Calculated properties

Formula, System, Theory, Remark, Result
the reaction Zr(CH3O)(MeCp)(CH3)* → Zr(CH3O)(MeCp)* + CH3* on Al-terminated D023-ZrAl3(110), -, r2SCAN+rVV10//rev-vdW-DF2, the same calculation in rev-vdW-DF2 missed its lab check, activation barrier relative to the adsorbed reactant 0.36 eV
the reaction SiH4* → SiH3* + H* on Si-terminated TaSi2(10-12) precovered with 7.9 Br per nm², 1.53 nm² cell, rev-vdW-DF2, "this method missed its lab check on clean surfaces' barriers; the surface itself rearranges; it may split as it lands; the layer has a lower arrangement that the search missed; the layer rearranges into a higher form than its reference, and a lower one may exist; may include a further rebuilding of the surface; getting through the layer probably has a higher barrier", activation barrier relative to the adsorbed reactant 1.18 eV
reaction EtCpH* → (EtCp)* + H* on Al/Ru-terminated RuAl(110), EtCpH: 1-ethylcyclopentadiene, RPBE//rev-vdW-DF2, -, "activation barrier relative to the adsorbed reactant 0.58 eV; transition-state level on the energy profile, with the gas-phase reactant as zero 0.07 eV"
the reaction Al(N(CH3)2)3* → Al(N(CH3)2)2* + N(CH3)2* on Al-terminated θ-CuAl2(001) precovered with 2.2 hfac per nm², "1.83 nm² cell, hfac: hexafluoroacetylacetonate", rev-vdW-DF2, "this method missed its lab check on clean surfaces' barriers; the surface itself rearranges; the layer rearranges into a higher form than its reference, and a lower one may exist; the layer has a lower arrangement that the search missed; the search may have missed a lower arrangement of the layer", activation barrier relative to the adsorbed reactant 1.65 eV
bond scission of adsorbed OCFO that gives CFO* and O* on copper (111), -, r2SCAN+rVV10//rev-vdW-DF2, the same calculation in rev-vdW-DF2 missed its lab check, activation barrier relative to the adsorbed reactant 1.92 eV
elementary step SiH2I2* → SiHI2* + H* on NbSi2(10-12) (Si termination) with CH3O pre-adsorbed at 7.8 per nm², in-plane cell area 1.53 nm², rev-vdW-DF2, "this method missed its lab check on clean surfaces' barriers; the surface itself rearranges; it may split as it lands; the barrier may be too high, as the path starts above the reactants' lowest state; the layer rearranges into a higher form than its reference, and a lower one may exist; the barrier may be too low, as DFT didn't follow the whole path", activation barrier relative to the adsorbed reactant 1.48 eV
"loss of one H atom from adsorbed N(CH3)3 to the surface, forming CH3N(CH2)CH3* and H*, on Al-terminated Ni2Al3(10-11)", -, optB88-vdW//rev-vdW-DF2, the same calculation in rev-vdW-DF2 missed its lab check, "activation barrier relative to the adsorbed reactant 1.25 eV; transition-state level on the energy profile, with the gas-phase reactant as zero 0.10 eV"
reaction Ru(dmpd)2* → Ru(dmpd)* + dmpd* on Ru(10-15) precovered with 5.9 NH per nm², "1.69 nm² cell, dmpd: 2,4-dimethylpentadienyl", optB88-vdW//rev-vdW-DF2, "the same calculation in rev-vdW-DF2 missed its lab check on clean surfaces' barriers; the layer rearranges into a higher form than its reference, and a lower one may exist; the search may have missed a lower arrangement of the layer; DFT didn't follow the whole path", "activation barrier relative to the adsorbed reactant 0.11 eV; transition-state level on the energy profile, with the gas-phase reactant as zero -1.62 eV"
CH3OH* → CH3O* + H* on Ir(211) at a MeCp precoverage of 1.6 nm⁻², in-plane cell area 1.82 nm², rev-vdW-DF2, this method missed its lab check on clean surfaces' barriers, activation barrier relative to the adsorbed reactant 0.44 eV; activation barrier for the back reaction starting from separately adsorbed products 1.20 eV
dissociation of SiH3N(CH3)2* into N(CH3)2* and SiH3* on the Si-terminated Mo3Si(110) slab precovered by PF3 at 3.7 per nm², in-plane cell area 1.35 nm², r2SCAN+rVV10//rev-vdW-DF2, "the same calculation in rev-vdW-DF2 missed its lab check on clean surfaces' barriers; the layer rearranges into a higher form than its reference, and a lower one may exist", activation barrier relative to the adsorbed reactant 1.56 eV
MoO2Br2* → MoOBr2* + O* on Mo(110) precovered with 10.7 Si/nm², in-plane cell area 1.12 nm², RPBE//rev-vdW-DF2, an adsorbed state may be short-lived, activation barrier relative to the adsorbed reactant 0.99 eV
reaction Si(CH3)3(N(C(CH3)(NCH3))(CH3))* → Si(CH3)2(N(C(CH3)(NCH3))(CH3))* + CH3* on Ni(111), -, RPBE//rev-vdW-DF2, "the reactant is unbound in this method, so this means little", activation barrier relative to the adsorbed reactant 1.07 eV
reaction RhCp(CO)2* → RhCp(CO)* + CO* on Rh(100), -, optB88-vdW//rev-vdW-DF2, "the same calculation in rev-vdW-DF2 missed its lab check; an adsorbate's ring lies on the surface, and has nearly left its metal", activation barrier relative to the adsorbed reactant 0.14 eV
reaction Sc(Me-amd)3* → Sc(Me-amd)2* + Me-amd* on Al/Sc-terminated Al3Sc(111) precovered with 3.4 C2H5 per nm², "2.03 nm² cell, Me-amd: N,N'-dimethylacetamidinate", rev-vdW-DF2, this method missed its lab check on clean surfaces' barriers; the saddle has no imaginary mode on a rigid slab, "activation barrier relative to the adsorbed reactant 0.49 eV; transition-state level on the energy profile, with the gas-phase reactant as zero -0.92 eV; difference in gas-referenced transition-state energy between the covered and clean surfaces (covered − clean) 1.51 eV"
"CH3C(CH3)N* → CH3C(CH2)N* + H* on η2-CuAl(001) (Al/Cu-terminated, axis convention b < c < a)", -, optB88-vdW//rev-vdW-DF2, the same calculation in rev-vdW-DF2 missed its lab check, activation barrier relative to the adsorbed reactant 1.05 eV
reaction Al(CH3CH(CH2)CH3)2(iPr-amd)* → Al(CH3CH(CH2)CH3)2* + iPr-amd* on Al-terminated NiAl(100), "iPr-amd: N,N'-diisopropylacetamidinate", RPBE//rev-vdW-DF2, "the reactant is unbound in this method, so this means little; the top lies below the separated reactants or products", activation barrier relative to the adsorbed reactant -0.04 eV
"surface reaction cyclo[CH(SiCl)CHCHCHCH]* → (Cp)* + SiCl* over the (110) surface of tetragonal MoSi2, Mo/Si-terminated", -, r2SCAN+rVV10//rev-vdW-DF2, the same calculation in rev-vdW-DF2 missed its lab check, activation barrier relative to the adsorbed reactant 0.92 eV
"cyclo[CH(SiI)CHCHCHCH](ads) → cyclo[CH(Si)CHCHCHCH](ads) + I(ads) on Si/Ti-terminated TiSi2(131) (C54 structure, axes a < b < c)", -, RPBE//rev-vdW-DF2, -, activation barrier relative to the adsorbed reactant 0.36 eV
the reaction Mo(NH2)(PF3)3* → Mo(NH2)(PF3)2* + PF3* on Mo/N-terminated β-Mo2N(001), -, r2SCAN+rVV10//rev-vdW-DF2, the same calculation in rev-vdW-DF2 missed its lab check; further bonds break past the saddle, activation barrier relative to the adsorbed reactant 0.94 eV
the reaction Co(iPr-amd)2* → Co(CH3CH(CH3)NC(CH2)NCH(CH3)CH3)(iPr-amd)* + H* on Si-terminated CoSi2(111) precovered with 4.0 CH3 per nm², "1.49 nm² cell, iPr-amd: N,N'-diisopropylacetamidinate", optB88-vdW//rev-vdW-DF2, the same calculation in rev-vdW-DF2 missed its lab check on clean surfaces' barriers, "activation barrier relative to the adsorbed reactant 1.33 eV; transition-state level on the energy profile, with the gas-phase reactant as zero -0.38 eV"
the reaction cyclo[CH2CH2CH2CH2CH2CH2CHCH]* → cyclo[CH2CH2CH2CHCH2CH2CHCH]* + H* on Pt(111), -, RPBE//rev-vdW-DF2, -, "activation barrier relative to the adsorbed reactant 1.60 eV; transition-state level on the energy profile, with the gas-phase reactant as zero 1.19 eV"
elementary step Hf(N(CH3)2)3(NH3)* → Hf(N(CH3)2)3* + NH3* on the Hf/N-terminated HfN(100) surface, -, optB88-vdW//rev-vdW-DF2, "the same calculation in rev-vdW-DF2 missed its lab check; the barrier may be too low, as DFT didn't follow the whole path", activation barrier relative to the adsorbed reactant 0.85 eV
reaction Co(acac)2* → Co(acac)* + acac* on Co/Si-terminated CoSi(100) precovered with 3.8 I per nm², "1.56 nm² cell, acac: acetylacetonate", optB88-vdW//rev-vdW-DF2, "the same calculation in rev-vdW-DF2 missed its lab check on clean surfaces' barriers; a pose with a barely broken bond is lower; an adsorbed state may be short-lived; the surface itself rearranges; the search may have missed a lower arrangement of the layer; a lower path may have been missed; only an estimate, as no saddle converged", activation barrier relative to the adsorbed reactant 0.37 eV
surface reaction SiH3CH3* → CH3* + SiH3* over Si-terminated tetragonal WSi2(112) pre-covered by 4.0 adsorbed N(CH3)2 per square nanometre, in-plane cell area 1.24 nm², r2SCAN+rVV10//rev-vdW-DF2, "the same calculation in rev-vdW-DF2 missed its lab check on clean surfaces' barriers; the barrier may be too low, as DFT didn't follow the whole path", "activation barrier relative to the adsorbed reactant 1.82 eV; activation barrier for the back reaction starting from separately adsorbed products 2.39 eV; transition-state level on the energy profile, with the gas-phase reactant as zero 1.51 eV"